DFT results

optB88-vdW//rev-vdW-DF2 gives the reaction Ru(Me-amd)(CO)* → Ru(Me-amd)* + CO* on Ru/Si-terminated CsCl-type RuSi(110) (Me-amd: N,N'-dimethylacetamidinate) (remark: this method puts whole depositions too far uphill) a Δ$_{r}$E for separately adsorbed species of 0.65 eV. r²SCAN+rVV10//rev-vdW-DF2 predicts that the reaction CNH2* → NH2* + C* on Ni/Si-terminated NiSi(010) (axes b < a < c) (remark: not checked against measurements) has a Δ$_{r}$E for separately adsorbed species of -0.45 eV. r²SCAN+rVV10//rev-vdW-DF2 gives the reaction MoCp(CO)(NO)* → Mo(CO)(NO)* + (Cp)* on Mo(110) (remark: this method puts whole depositions too far uphill) a Δ$_{r}$E for separately adsorbed species of 0.31 eV. rev-vdW-DF2 predicts that the reaction CHCHC* → C2H2* + C* on Al-terminated θ-CuAl2(001) (remark: not checked against measurements) has a Δ$_{r}$E for separately adsorbed species of 0.53 eV.